compound; symmetry; system; measured; method; remark; E_surf [J/m2]
In2Al3P5; R3m; (11-20)-oriented surface, 4.0 Å slab; -; GGA-PBEsol; -; 0.67
Mg3TiNi4; P4/mmm; (110)-oriented surface, 10.5 Å slab; -; BEEF-vdW; doubtful: it includes the strain energy of another functional's geometry; 1.39
zinc selenide; P4_2/mnm; (110)-oriented surface, 12.1 Å slab; ZnSe (F-43m): surface energy 0.6 J/m² ((110) face, fracture energy, fracture experiments); Stillinger-Weber (force field); doubtful: the cell's symmetry or starting geometry may have kept it from a lower structure; 0.94
Bi3Se3O; P6_3/m; (0001)-oriented surface, 6.0 Å slab; -; GAM; doubtful: it includes the strain energy of another functional's geometry; 0.15
ScAu2Si; Cmcm; (001)-oriented surface, 10.4 Å slab; -; HSE06 hybrid DFT; doubtful: it includes the strain energy of another functional's geometry; 1.57
HgZnS2; Pmn21; (110) surface, 10.6 Å film; -; r2SCAN+D3(BJ)+SOC; doubtful: it includes the strain energy of another functional's geometry; 0.71
RbScO2; I-42d; (110)-oriented surface, 6.3 Å slab; -; r2SCAN+D3(BJ); -; 1.18
BaMg3La2; P4/mmm; (110)-oriented surface, 11.3 Å slab; -; PET-MAD-S 1.6 (machine-learned potential); -; 0.63
Pb3S2Se; Immm; (010) surface, 12.0 Å film; -; r2SCAN+SOC; doubtful: it includes the strain energy of another functional's geometry; 0.15
LaPdCuGa; R3m; (11-20)-oriented surface, 6.5 Å slab; -; HSE06 hybrid DFT; doubtful: it includes the strain energy of another functional's geometry; 1.09
Li2SrAsH; Cmcm; (100)-oriented surface, 8.4 Å slab; -; GGA-PBEsol; -; 0.72
BaCaGe; Pnma; (100)-oriented surface, 4.2 Å slab; -; r2SCAN+SOC; doubtful: it includes the strain energy of another functional's geometry; 0.54
BeTl2SiTe4; I-42m; (100)-oriented surface, 12.5 Å slab; -; r2SCAN meta-GGA; -; 0.19
cesium hexafluoroplatinate(IV); Fm-3m; (110)-oriented surface, 9.5 Å slab; -; GGA-PBEsol; -; 0.14
CsHgFCl2; P2_1/m; (010)-oriented surface, 6.7 Å slab; -; GGA-PBEsol; doubtful: the cells may differ in a second way, such as a distortion that only some of them made, so their differences needn't come from the stated change; 0.12
Be2CdSe3; Fdd2; (010)-oriented surface, 17.4 Å slab; -; GGA-PBEsol; -; 0.42
Ag2GeTe3; Cmc2_1; (110)-oriented surface, 19.8 Å slab; -; GGA-PBEsol; -; 0.24
sodium manganese trichloride; R-3; (10-11)-oriented surface, 21.6 Å slab; -; HSE06 hybrid DFT; -; 0.24
MoNi2Si2; P4/mbm; (100) surface, 10.1 Å film; -; GGA-PBEsol; -; 2.49
HfZrCN; I-4m2; (100)-oriented surface, 9.2 Å slab; -; GGA-PBEsol; -; 1.69
Pt4Pd3; Immm; (010)-oriented surface, 3.9 Å slab; -; r2SCAN meta-GGA; -; 1.91
SrSeO3; Pnma; (100) surface, 18.7 Å film; -; vdW-DF-cx; doubtful: it includes the strain energy of another functional's geometry; 0.50
LaIrAl2; Cmcm; (001)-oriented surface, 11.0 Å slab; -; GGA-PBEsol; -; 1.48
Ti3GaC; P4/mbm; (100)-oriented surface, 8.7 Å slab; -; PET-OMAD-S (machine-learned potential); doubtful; 2.27